DFT results

Within r²SCAN on HSE06 geometries, substitutional P on the O site in bixbyite diindium trioxide (charge state +2, total spin 1/2, approximate point group C1) (remark: this charge is never the stable one) is found to have a total spin population on the In atoms of 0.08 electrons, a total spin population on the O atoms of 0.34 electrons and a total spin population on the P atoms of 0.58 electrons.